First-principles data

Q: What does r2SCAN+rVV10 give for HfVS2Te2 [P-6m2]?
A: The ΔH_f is -1.02 eV per atom.

Task: estimate the RPA@r2SCAN result for ScYPt2 [P4/mmm, #123].
Answer: ΔH_f -1.22 eV per atom

Task: estimate the MS-PBEl result for VGeO4 [I-4, #82] (remark: doubtful: it includes the strain energy of another functional's geometry).
Answer: ΔH_f -1.92 eV per atom

Task: estimate the r2SCAN meta-GGA result for Ti6InSn [P-6m2].
Answer: ΔH_f -0.27 eV per atom

Task: estimate the r2SCAN+rVV10 result for TiCoIrSn [I-4m2, #119].
Answer: ΔH_f -0.45 eV per atom

Q: What does PET-OMat-S (machine-learned potential) give for Zn5Si [P-62m, #189]?
A: The ΔH_f is 0.14 eV per atom.

Task: estimate the PET-OMat-S (machine-learned potential) result for Ni4GaAl3 [P4/mmm].
Answer: ΔH_f -0.58 eV per atom

Task: estimate the TM result for Ti2W2CN [I-4m2, #119] (remark: doubtful: it includes the strain energy of another functional's geometry).
Answer: ΔH_f -0.60 eV per atom

Task: estimate the r2SCAN+SOC result for MgYAlSi2 [P3m1, #156].
Answer: ΔH_f -0.44 eV per atom

Q: What does DFT (PBEsol) give for WRh3 [P6_3/mmc, #194]?
A: The ΔH_f is -0.30 eV per atom.

Task: estimate the DFT (PBEsol) result for Ti4CN3 [P-3m1, #164].
Answer: ΔH_f -1.54 eV per atom

Task: estimate the HSE06 hybrid DFT result for CaMg2Ag2 [I4/mmm, #139].
Answer: ΔH_f -0.19 eV per atom